Relaxed structures from a DFT study of these cases:
- the reaction Ga* + F* + iPrOH(g) → Ga(OiPr)* + HF(g) at a top Ga atom (originally bonded to 5 F) on GaF3(01-12) at its fivefold site
- the reaction Ga(OiPr)* + 2 F* → Ga vacancy + GaF2(OiPr)(g) at a top Ga atom (originally bonded to 5 F) on GaF3(01-12) at its fivefold site
- the reaction Ga* + 3 F* → Ga vacancy + GaF3(g) at a top Ga atom (originally bonded to 5 F) on GaF3(01-12) at its fivefold site
- the reaction Ga* + 3 F* + iPrOH(g) → Ga vacancy + GaF2(OiPr)(g) + HF(g) at a top Ga atom (originally bonded to 5 F) on GaF3(01-12) at its fivefold site
- the vacancy left by removing a top Ga atom (originally bonded to 5 F) and 3 F on GaF3(01-12) at its fivefold site
- the etch reaction GaF3(s) + iPrOH(g) → GaF2(OiPr)(g) + HF(g) of bulk GaF3 (R-3c)
- a top Ga atom (originally bonded to 5 F) carrying 1 OiPr (the surface has 1 F fewer) on GaF3(01-12) at its fivefold site

They can include metastable forms and reference structures, such as a clean host or a free molecule. Learned potentials proposed many of the starting structures, and made any amorphous part.

A slab (C3F143Ga48H7O), relaxed in r2SCAN+rVV10 with the first 56 atoms held:
202
Lattice="14.2072 0 0 0.9766 14.1736 0 0 0 30" pbc="T T F"
F 6.819 0.623 6
F 13.922 0.623 6
F 3.511 4.167 6.001
F 10.614 4.166 6
F 7.306 7.71 6
F 14.411 7.71 6
F 3.999 11.253 6
F 11.103 11.253 6
F 2.131 0.551 7.268
F 9.235 0.551 7.268
F 4.355 1.89 7.332
F 11.459 1.89 7.331
F 5.927 4.095 7.269
F 13.031 4.095 7.268
F 1.047 5.433 7.332
F 8.151 5.433 7.331
F 2.62 7.638 7.269
F 9.723 7.638 7.268
F 4.843 8.977 7.332
F 11.947 8.977 7.331
F 6.415 11.182 7.269
F 13.519 11.181 7.269
F 1.536 12.52 7.332
F 8.639 12.52 7.331
Ga 0.254 0.226 7.605
Ga 7.357 0.226 7.605
Ga 4.05 3.77 7.606
Ga 11.153 3.77 7.605
Ga 0.742 7.313 7.606
Ga 7.846 7.313 7.605
Ga 4.538 10.857 7.606
Ga 11.642 10.857 7.605
Ga 3.792 0.278 8.02
Ga 10.896 0.278 8.02
Ga 0.484 3.821 8.02
Ga 7.588 3.821 8.02
Ga 4.28 7.365 8.02
Ga 11.384 7.365 8.02
Ga 0.973 10.908 8.02
Ga 8.076 10.908 8.02
F 7.137 2.047 8.249
F 14.241 2.047 8.249
F 2.252 3.317 8.225
F 9.355 3.317 8.225
F 3.829 5.591 8.25
F 10.933 5.591 8.249
F 6.048 6.86 8.226
F 13.151 6.86 8.225
F 7.626 9.134 8.249
F 14.729 9.134 8.25
F 2.74 10.403 8.226
F 9.844 10.403 8.225
F 4.318 12.678 8.249
F 11.421 12.678 8.249
F 6.536 13.947 8.225
F 13.639 13.947 8.225
F 4.571 3.446 9.465
F 11.676 3.441 9.462
F 1.253 7 9.477
F 8.367 6.988 9.461
F 5.062 10.535 9.466
F 12.163 10.537 9.471
F 1.753 14.082 9.467
F 8.856 14.076 9.466
F 3.427 0.878 9.712
F 10.524 0.874 9.712
F 7.214 4.42 9.71
F 14.321 4.423 9.711
F 3.903 7.969 9.707
F 11.007 7.976 9.703
F 7.712 11.508 9.713
F 14.817 11.491 9.719
F 6.255 7.972 10.846
F 5.775 0.884 10.865
F 12.876 0.885 10.86
F 1.017 2.249 10.883
F 8.119 2.24 10.876
F 2.463 4.433 10.86
F 9.564 4.422 10.857
F 4.812 5.784 10.867
F 11.908 5.781 10.854
F 13.362 7.978 10.874
F 1.508 9.325 10.89
F 8.609 9.328 10.873
F 2.953 11.512 10.881
F 10.062 11.518 10.874
F 5.305 12.872 10.874
F 12.405 12.867 10.879
Ga 0.473 0.467 11.224
Ga 7.578 0.463 11.219
Ga 4.265 4.011 11.218
Ga 11.37 4.006 11.212
Ga 0.958 7.557 11.245
Ga 8.055 7.552 11.211
Ga 4.761 11.096 11.218
Ga 11.865 11.092 11.229
Ga 4.031 0.472 11.484
Ga 11.136 0.468 11.48
Ga 0.72 4.023 11.484
Ga 7.822 4.014 11.479
Ga 4.512 7.558 11.47
Ga 11.612 7.555 11.459
Ga 1.214 11.095 11.502
Ga 8.32 11.099 11.484
F 9.326 0.049 11.829
F 2.224 0.052 11.824
F 3.735 2.301 11.841
F 10.841 2.296 11.837
F 6.013 3.594 11.827
F 13.119 3.599 11.828
F 0.418 5.85 11.848
F 7.526 5.842 11.837
F 2.71 7.13 11.826
F 9.802 7.13 11.807
F 4.231 9.386 11.839
F 11.32 9.382 11.835
F 6.511 10.68 11.828
F 13.61 10.679 11.844
F 0.908 12.924 11.826
F 8.024 12.927 11.845
F 0.115 1.111 12.984
F 7.216 1.096 12.991
F 3.904 4.649 12.987
F 10.997 4.633 12.979
F 0.604 8.197 13.024
F 7.681 8.188 12.978
F 4.404 11.733 12.987
F 11.516 11.722 13.009
F 4.575 0.134 13.238
F 11.676 0.119 13.234
F 1.272 3.736 13.245
F 8.354 3.672 13.236
F 5.064 7.212 13.218
F 12.137 7.179 13.202
F 8.87 10.752 13.238
F 1.724 10.7 13.264
F 2.033 13.044 14.306
F 10.049 8.104 14.39
F 2.98 8.162 14.412
F 12.419 9.496 14.432
F 6.797 11.659 14.439
F 2.496 0.993 14.483
F 9.594 1.016 14.454
F 4.845 2.442 14.485
F 11.967 2.421 14.468
F 6.272 4.559 14.47
F 13.371 4.563 14.455
F 8.646 5.974 14.48
F 5.39 9.524 14.464
F 13.886 11.648 14.54
F 9.164 13.058 14.489
F 1.534 6.065 14.605
Ga 0.691 0.645 14.668
Ga 7.795 0.684 14.677
Ga 4.465 4.242 14.681
Ga 11.572 4.212 14.665
Ga 8.253 7.771 14.665
Ga 5.001 11.325 14.666
Ga 12.087 11.301 14.701
Ga 1.153 7.896 14.754
Ga 11.83 7.727 15.038
Ga 4.294 0.671 15.107
Ga 11.396 0.659 15.092
Ga 0.963 4.241 15.108
Ga 8.076 4.208 15.099
Ga 4.756 7.775 15.06
Ga 1.505 11.282 15.133
Ga 8.587 11.293 15.096
F 13.661 7.308 15.313
F 6.151 0.232 15.369
F 13.248 0.225 15.366
F 0.536 2.353 15.387
F 7.625 2.357 15.436
F 2.82 3.81 15.385
F 9.927 3.754 15.359
F 4.31 5.926 15.419
F 11.378 5.884 15.41
F 6.612 7.325 15.361
F 8.124 9.441 15.437
F 3.377 10.854 15.368
F 10.436 10.854 15.394
F 4.835 12.991 15.441
F 11.906 12.988 15.441
O 0.993 9.494 15.714
F 1.424 12.248 16.608
F 3.967 1.231 16.721
F 11.043 1.222 16.702
F 0.573 4.732 16.733
F 7.738 4.77 16.711
F 11.428 8.247 16.659
F 4.428 8.32 16.685
F 8.218 11.843 16.706
H 12.724 10.016 16.839
H 14.407 8.31 17.221
C 14.757 9.342 17.158
C 13.595 10.267 17.45
H 13.881 11.315 17.37
H 2.574 8.911 17.773
C 1.737 9.542 18.068
H 2.057 10.583 18.077
H 13.27 10.091 18.477
H 1.442 9.266 19.083

A slab (C3F143Ga48H7O), relaxed in r2SCAN+rVV10 with the first 56 atoms held:
202
Lattice="14.2072 0 0 0.9766 14.1736 0 0 0 30" pbc="T T F"
F 6.819 0.623 6
F 13.922 0.623 6
F 3.511 4.167 6.001
F 10.614 4.166 6
F 7.306 7.71 6
F 14.411 7.71 6
F 3.999 11.253 6
F 11.103 11.253 6
F 2.131 0.551 7.268
F 9.235 0.551 7.268
F 4.355 1.89 7.332
F 11.459 1.89 7.331
F 5.927 4.095 7.269
F 13.031 4.095 7.268
F 1.047 5.433 7.332
F 8.151 5.433 7.331
F 2.62 7.638 7.269
F 9.723 7.638 7.268
F 4.843 8.977 7.332
F 11.947 8.977 7.331
F 6.415 11.182 7.269
F 13.519 11.181 7.269
F 1.536 12.52 7.332
F 8.639 12.52 7.331
Ga 0.254 0.226 7.605
Ga 7.357 0.226 7.605
Ga 4.05 3.77 7.606
Ga 11.153 3.77 7.605
Ga 0.742 7.313 7.606
Ga 7.846 7.313 7.605
Ga 4.538 10.857 7.606
Ga 11.642 10.857 7.605
Ga 3.792 0.278 8.02
Ga 10.896 0.278 8.02
Ga 0.484 3.821 8.02
Ga 7.588 3.821 8.02
Ga 4.28 7.365 8.02
Ga 11.384 7.365 8.02
Ga 0.973 10.908 8.02
Ga 8.076 10.908 8.02
F 7.137 2.047 8.249
F 14.241 2.047 8.249
F 2.252 3.317 8.225
F 9.355 3.317 8.225
F 3.829 5.591 8.25
F 10.933 5.591 8.249
F 6.048 6.86 8.226
F 13.151 6.86 8.225
F 7.626 9.134 8.249
F 14.729 9.134 8.25
F 2.74 10.403 8.226
F 9.844 10.403 8.225
F 4.318 12.678 8.249
F 11.421 12.678 8.249
F 6.536 13.947 8.225
F 13.639 13.947 8.225
F 4.573 3.447 9.466
F 11.68 3.448 9.466
F 1.254 7 9.479
F 8.364 6.991 9.467
F 5.061 10.533 9.464
F 12.163 10.532 9.465
F 1.755 14.075 9.461
F 8.857 14.076 9.465
F 3.42 0.881 9.71
F 10.52 0.879 9.709
F 7.22 4.419 9.712
F 14.317 4.419 9.711
F 3.907 7.961 9.713
F 11.033 7.955 9.721
F 7.704 11.507 9.711
F 14.801 11.51 9.707
F 2.952 11.521 10.842
F 5.772 0.886 10.858
F 12.872 0.89 10.853
F 1.017 2.242 10.863
F 8.122 2.24 10.873
F 2.463 4.426 10.867
F 9.572 4.428 10.86
F 4.811 5.787 10.879
F 11.929 5.785 10.892
F 6.253 7.964 10.872
F 13.366 7.977 10.881
F 1.496 9.326 10.898
F 8.608 9.325 10.875
F 10.052 11.51 10.858
F 5.3 12.873 10.87
F 12.4 12.872 10.869
Ga 0.47 0.47 11.209
Ga 7.575 0.464 11.217
Ga 4.271 4.01 11.216
Ga 11.375 4.009 11.217
Ga 0.955 7.55 11.247
Ga 8.065 7.55 11.221
Ga 4.751 11.098 11.216
Ga 11.856 11.093 11.216
Ga 4.029 0.471 11.476
Ga 11.131 0.471 11.475
Ga 0.719 4.011 11.477
Ga 7.83 4.012 11.481
Ga 4.509 7.56 11.486
Ga 11.63 7.555 11.511
Ga 1.207 11.109 11.467
Ga 8.31 11.098 11.481
F 2.218 0.053 11.823
F 9.322 0.051 11.827
F 3.737 2.3 11.84
F 10.837 2.299 11.835
F 6.02 3.591 11.824
F 13.119 3.592 11.839
F 0.421 5.832 11.842
F 7.534 5.837 11.843
F 2.703 7.138 11.838
F 9.819 7.12 11.811
F 4.216 9.391 11.837
F 6.5 10.68 11.824
F 13.605 10.686 11.825
F 0.908 12.939 11.827
F 8.018 12.929 11.837
F 11.33 9.386 11.852
F 0.102 1.109 12.977
F 7.213 1.102 12.986
F 3.909 4.644 12.985
F 11.019 4.646 12.989
F 0.581 8.148 13.036
F 7.685 8.179 12.982
F 4.392 11.736 12.986
F 11.478 11.739 12.981
F 4.577 0.126 13.227
F 11.664 0.121 13.23
F 1.227 3.646 13.237
F 8.383 3.669 13.233
F 1.779 10.801 13.204
F 8.845 10.759 13.236
F 4.994 7.223 13.259
F 12.225 7.236 13.266
F 10.082 8.101 14.295
F 2.494 1.035 14.426
F 11.956 2.432 14.428
F 6.304 4.572 14.418
F 13.862 11.705 14.385
F 9.586 1.008 14.475
F 4.911 2.425 14.461
F 1.443 5.94 14.472
F 8.667 5.972 14.5
F 5.279 9.511 14.491
F 6.754 11.611 14.466
F 2.069 13.085 14.452
F 9.132 13.063 14.464
F 13.372 4.541 14.623
F 2.878 7.995 14.623
F 12.448 9.555 14.554
Ga 0.693 0.699 14.657
Ga 7.78 0.685 14.675
Ga 4.513 4.221 14.661
Ga 11.558 4.222 14.682
Ga 8.306 7.781 14.665
Ga 4.948 11.319 14.681
Ga 12.07 11.355 14.667
Ga 1.03 7.748 14.773
Ga 4.291 0.677 15.082
Ga 11.401 0.682 15.087
Ga 1.014 4.18 15.103
Ga 8.083 4.213 15.095
Ga 4.744 7.739 15.128
Ga 11.866 7.768 15.142
Ga 1.453 11.348 15.052
Ga 8.567 11.297 15.099
F 13.255 0.235 15.344
F 2.869 3.732 15.31
F 6.633 7.346 15.334
F 1.006 9.537 15.326
F 6.139 0.229 15.374
F 7.619 2.36 15.428
F 9.927 3.746 15.385
F 11.338 5.906 15.394
F 8.153 9.444 15.445
F 3.302 10.908 15.391
F 10.426 10.911 15.373
F 4.812 13.004 15.425
F 0.529 2.345 15.453
F 4.348 5.869 15.466
F 11.924 13.014 15.457
O 13.675 7.421 15.741
F 11.069 8.322 16.612
F 3.923 1.248 16.684
F 11.091 1.281 16.692
F 7.706 4.752 16.706
F 1.053 11.894 16.662
F 8.207 11.874 16.701
F 0.86 4.654 16.776
F 4.465 8.289 16.756
C 13.94 7.361 17.247
H 0.754 6.966 17.296
H 13.05 5.402 17.395
H 14.562 9.444 17.47
H 12.84 9.124 17.803
C 13.008 6.366 17.892
H 11.989 6.746 17.931
C 13.853 8.73 17.88
H 13.353 6.212 18.917
H 14.082 8.614 18.941

A slab (C3F143Ga48H7O), relaxed in r2SCAN+rVV10 with the first 56 atoms held:
202
Lattice="14.2072 0 0 0.9766 14.1736 0 0 0 30" pbc="T T F"
F 6.819 0.623 6
F 13.922 0.623 6
F 3.511 4.167 6.001
F 10.614 4.166 6
F 7.306 7.71 6
F 14.411 7.71 6
F 3.999 11.253 6
F 11.103 11.253 6
F 2.131 0.551 7.268
F 9.235 0.551 7.268
F 4.355 1.89 7.332
F 11.459 1.89 7.331
F 5.927 4.095 7.269
F 13.031 4.095 7.268
F 1.047 5.433 7.332
F 8.151 5.433 7.331
F 2.62 7.638 7.269
F 9.723 7.638 7.268
F 4.843 8.977 7.332
F 11.947 8.977 7.331
F 6.415 11.182 7.269
F 13.519 11.181 7.269
F 1.536 12.52 7.332
F 8.639 12.52 7.331
Ga 0.254 0.226 7.605
Ga 7.357 0.226 7.605
Ga 4.05 3.77 7.606
Ga 11.153 3.77 7.605
Ga 0.742 7.313 7.606
Ga 7.846 7.313 7.605
Ga 4.538 10.857 7.606
Ga 11.642 10.857 7.605
Ga 3.792 0.278 8.02
Ga 10.896 0.278 8.02
Ga 0.484 3.821 8.02
Ga 7.588 3.821 8.02
Ga 4.28 7.365 8.02
Ga 11.384 7.365 8.02
Ga 0.973 10.908 8.02
Ga 8.076 10.908 8.02
F 7.137 2.047 8.249
F 14.241 2.047 8.249
F 2.252 3.317 8.225
F 9.355 3.317 8.225
F 3.829 5.591 8.25
F 10.933 5.591 8.249
F 6.048 6.86 8.226
F 13.151 6.86 8.225
F 7.626 9.134 8.249
F 14.729 9.134 8.25
F 2.74 10.403 8.226
F 9.844 10.403 8.225
F 4.318 12.678 8.249
F 11.421 12.678 8.249
F 6.536 13.947 8.225
F 13.639 13.947 8.225
F 4.585 3.424 9.451
F 11.673 3.45 9.469
F 1.223 7.021 9.491
F 8.372 6.994 9.474
F 5.068 10.54 9.46
F 12.157 10.539 9.469
F 1.75 14.076 9.464
F 8.853 14.074 9.466
F 3.418 0.867 9.715
F 10.52 0.878 9.711
F 7.23 4.418 9.715
F 14.311 4.417 9.706
F 3.925 7.989 9.695
F 11.023 7.957 9.719
F 7.702 11.505 9.712
F 14.808 11.5 9.714
F 2.472 4.401 10.833
F 4.85 5.762 10.833
F 5.764 0.871 10.866
F 12.866 0.894 10.858
F 1.016 2.236 10.861
F 8.122 2.235 10.875
F 9.575 4.43 10.871
F 11.917 5.791 10.894
F 6.273 7.956 10.86
F 13.362 7.986 10.925
F 1.513 9.326 10.93
F 8.605 9.324 10.892
F 2.953 11.513 10.865
F 10.044 11.516 10.859
F 5.289 12.86 10.898
F 12.394 12.877 10.884
Ga 0.463 0.47 11.215
Ga 7.572 0.462 11.217
Ga 4.277 4.001 11.192
Ga 11.38 4.013 11.225
Ga 8.068 7.545 11.237
Ga 4.752 11.083 11.214
Ga 11.85 11.099 11.223
Ga 0.961 7.548 11.296
Ga 4.517 7.531 11.447
Ga 4.019 0.464 11.485
Ga 11.127 0.478 11.483
Ga 0.726 4.01 11.465
Ga 7.834 4.007 11.487
Ga 11.621 7.566 11.501
Ga 1.2 11.104 11.484
Ga 8.308 11.098 11.481
F 2.732 7.021 11.708
F 2.209 0.054 11.836
F 9.318 0.053 11.831
F 3.744 2.293 11.839
F 10.835 2.305 11.846
F 6.023 3.578 11.816
F 13.122 3.58 11.827
F 0.408 5.813 11.838
F 4.27 9.365 11.812
F 11.307 9.395 11.846
F 6.502 10.681 11.831
F 13.593 10.691 11.833
F 0.899 12.944 11.823
F 8.018 12.927 11.845
F 7.54 5.833 11.853
F 9.812 7.144 11.853
F 0.094 1.126 12.985
F 7.195 1.099 12.988
F 3.916 4.642 12.958
F 11.02 4.656 13.002
F 7.7 8.185 13.021
F 4.371 11.66 13.018
F 11.447 11.745 12.987
F 0.659 8.1 13.069
F 4.54 0.085 13.241
F 11.669 0.147 13.244
F 1.288 3.653 13.211
F 8.396 3.656 13.237
F 5.106 7.17 13.19
F 1.739 10.859 13.238
F 12.114 7.231 13.277
F 8.821 10.753 13.251
F 3.041 8.35 13.84
F 9.571 1.014 14.434
F 4.886 2.379 14.409
F 6.304 4.484 14.396
F 13.419 4.575 14.443
F 1.686 5.978 14.38
F 13.803 11.726 14.41
F 2.478 1.039 14.468
F 11.953 2.462 14.499
F 8.525 5.983 14.51
F 12.403 9.552 14.474
F 6.691 11.568 14.453
F 2.004 13.133 14.505
F 9.114 13.051 14.469
Ga 4.507 4.166 14.619
Ga 7.773 0.677 14.671
Ga 0.661 0.762 14.683
Ga 11.608 4.263 14.687
Ga 8.175 7.775 14.743
F 10.023 8.022 14.682
Ga 4.885 11.334 14.732
Ga 12.016 11.341 14.678
Ga 1.445 7.826 14.816
Ga 4.48 7.711 14.946
F 5.192 9.503 14.908
Ga 1.033 4.291 15.037
Ga 4.276 0.668 15.091
Ga 11.366 0.688 15.098
Ga 8.078 4.188 15.101
Ga 11.984 7.761 15.133
Ga 8.52 11.297 15.095
Ga 1.374 11.38 15.087
F 2.874 3.754 15.345
F 13.867 7.355 15.33
F 0.959 9.56 15.339
F 6.13 0.22 15.367
F 13.226 0.307 15.395
F 0.538 2.436 15.436
F 9.94 3.841 15.381
F 4.426 5.828 15.407
F 6.434 7.425 15.396
F 10.376 10.885 15.392
F 3.232 10.973 15.448
F 11.868 13.015 15.447
F 7.637 2.339 15.455
F 11.511 5.907 15.499
F 8.049 9.46 15.477
F 4.799 13.011 15.483
O 2.947 7.804 16.093
F 3.964 1.283 16.691
F 10.978 1.25 16.7
F 7.656 4.738 16.704
F 0.752 4.875 16.66
F 0.991 11.924 16.702
F 8.135 11.884 16.689
F 11.73 8.33 16.759
H 2.856 6.206 17.41
C 2.904 7.297 17.467
H 5.065 7.349 17.639
H 0.755 7.483 17.597
C 4.178 7.744 18.146
C 1.65 7.836 18.114
H 1.655 8.928 18.126
H 4.232 8.834 18.177
H 1.585 7.474 19.141
H 4.212 7.37 19.17

A slab (C3F143Ga48H7O), relaxed in r2SCAN+rVV10 with the first 56 atoms held:
202
Lattice="14.2072 0 0 0.9766 14.1736 0 0 0 30" pbc="T T F"
F 6.819 0.623 6
F 13.922 0.623 6
F 3.511 4.167 6.001
F 10.614 4.166 6
F 7.306 7.71 6
F 14.411 7.71 6
F 3.999 11.253 6
F 11.103 11.253 6
F 2.131 0.551 7.268
F 9.235 0.551 7.268
F 4.355 1.89 7.332
F 11.459 1.89 7.331
F 5.927 4.095 7.269
F 13.031 4.095 7.268
F 1.047 5.433 7.332
F 8.151 5.433 7.331
F 2.62 7.638 7.269
F 9.723 7.638 7.268
F 4.843 8.977 7.332
F 11.947 8.977 7.331
F 6.415 11.182 7.269
F 13.519 11.181 7.269
F 1.536 12.52 7.332
F 8.639 12.52 7.331
Ga 0.254 0.226 7.605
Ga 7.357 0.226 7.605
Ga 4.05 3.77 7.606
Ga 11.153 3.77 7.605
Ga 0.742 7.313 7.606
Ga 7.846 7.313 7.605
Ga 4.538 10.857 7.606
Ga 11.642 10.857 7.605
Ga 3.792 0.278 8.02
Ga 10.896 0.278 8.02
Ga 0.484 3.821 8.02
Ga 7.588 3.821 8.02
Ga 4.28 7.365 8.02
Ga 11.384 7.365 8.02
Ga 0.973 10.908 8.02
Ga 8.076 10.908 8.02
F 7.137 2.047 8.249
F 14.241 2.047 8.249
F 2.252 3.317 8.225
F 9.355 3.317 8.225
F 3.829 5.591 8.25
F 10.933 5.591 8.249
F 6.048 6.86 8.226
F 13.151 6.86 8.225
F 7.626 9.134 8.249
F 14.729 9.134 8.25
F 2.74 10.403 8.226
F 9.844 10.403 8.225
F 4.318 12.678 8.249
F 11.421 12.678 8.249
F 6.536 13.947 8.225
F 13.639 13.947 8.225
F 4.573 3.444 9.464
F 11.675 3.445 9.463
F 1.249 7.006 9.485
F 8.372 6.988 9.46
F 5.057 10.536 9.469
F 12.167 10.533 9.464
F 1.752 14.075 9.466
F 8.856 14.077 9.465
F 3.424 0.878 9.711
F 10.521 0.88 9.709
F 7.215 4.423 9.709
F 14.317 4.425 9.708
F 3.909 7.969 9.708
F 11.015 7.975 9.706
F 7.705 11.511 9.71
F 14.822 11.479 9.726
F 6.262 7.976 10.844
F 5.772 0.885 10.861
F 12.874 0.883 10.856
F 1.013 2.24 10.868
F 8.118 2.244 10.873
F 2.464 4.427 10.853
F 9.564 4.429 10.858
F 4.82 5.781 10.861
F 11.909 5.785 10.859
F 13.369 7.98 10.899
F 1.508 9.32 10.909
F 8.608 9.333 10.868
F 2.948 11.504 10.895
F 10.056 11.521 10.856
F 5.3 12.87 10.877
F 12.403 12.872 10.867
Ga 0.471 0.459 11.221
Ga 7.575 0.468 11.217
Ga 4.266 4.011 11.216
Ga 11.37 4.011 11.214
Ga 8.06 7.556 11.209
Ga 4.758 11.094 11.223
Ga 11.861 11.097 11.215
Ga 0.966 7.549 11.264
Ga 4.029 0.472 11.483
Ga 11.133 0.472 11.475
Ga 0.72 4.013 11.471
Ga 7.822 4.018 11.478
Ga 4.521 7.553 11.471
Ga 11.615 7.561 11.467
Ga 1.21 11.086 11.521
Ga 8.317 11.104 11.478
F 2.223 0.05 11.823
F 9.323 0.052 11.824
F 3.735 2.302 11.839
F 10.838 2.301 11.835
F 6.014 3.595 11.827
F 13.117 3.595 11.823
F 0.423 5.836 11.849
F 7.528 5.847 11.836
F 2.724 7.115 11.822
F 9.804 7.14 11.816
F 4.233 9.38 11.841
F 11.316 9.392 11.83
F 6.509 10.683 11.829
F 0.907 12.918 11.831
F 8.022 12.931 11.841
F 13.6 10.686 11.851
F 0.114 1.098 12.981
F 7.212 1.102 12.987
F 10.997 4.642 12.983
F 3.903 4.656 12.985
F 7.7 8.197 12.979
F 4.394 11.734 12.992
F 11.492 11.743 12.983
F 0.647 8.175 13.05
F 4.576 0.137 13.237
F 11.67 0.127 13.227
F 1.274 3.679 13.222
F 8.358 3.675 13.234
F 5.099 7.204 13.212
F 12.113 7.193 13.214
F 8.864 10.764 13.234
F 1.708 10.69 13.293
F 2.034 13.023 14.325
F 9.587 1.029 14.442
F 13.372 4.556 14.443
F 3.022 8.11 14.405
F 5.381 9.538 14.438
F 12.42 9.515 14.43
F 6.786 11.671 14.44
F 2.492 0.986 14.48
F 11.952 2.436 14.477
F 4.852 2.45 14.473
F 6.273 4.571 14.456
F 1.542 5.992 14.509
F 8.657 5.98 14.466
F 10.063 8.115 14.47
F 9.155 13.068 14.493
F 13.864 11.601 14.566
Ga 0.687 0.618 14.663
Ga 7.79 0.696 14.675
Ga 11.571 4.234 14.672
Ga 4.47 4.251 14.676
Ga 8.263 7.776 14.666
Ga 4.988 11.336 14.672
Ga 12.055 11.313 14.667
Ga 1.202 7.827 14.785
Ga 4.292 0.683 15.102
Ga 11.387 0.67 15.087
Ga 0.968 4.202 15.068
Ga 8.075 4.22 15.092
Ga 4.789 7.78 15.052
Ga 11.86 7.752 15.066
Ga 8.571 11.303 15.094
Ga 1.481 11.239 15.174
F 13.67 7.283 15.265
F 6.149 0.245 15.371
F 13.231 0.23 15.351
F 0.536 2.332 15.381
F 7.625 2.37 15.435
F 2.83 3.8 15.379
F 9.926 3.779 15.37
F 4.322 5.932 15.436
F 11.393 5.904 15.438
F 6.63 7.314 15.361
F 8.101 9.452 15.424
F 3.374 10.882 15.41
F 10.42 10.86 15.382
F 4.838 13.004 15.448
F 11.89 12.994 15.418
O 1.096 9.428 15.769
F 1.278 12.262 16.589
F 11.022 1.217 16.699
F 3.972 1.259 16.714
F 0.587 4.708 16.698
F 7.722 4.789 16.699
H 1.168 6.866 16.739
F 11.591 8.344 16.691
F 4.516 8.378 16.676
F 8.212 11.839 16.711
C 0.847 9.009 17.207
H 2.615 7.774 17.337
H 13.969 8.907 17.279
C 1.531 7.672 17.396
H 2.431 10.204 18.042
C 1.371 10.004 18.21
H 0.824 10.939 18.206
H 1.277 7.268 18.378
H 1.269 9.549 19.196
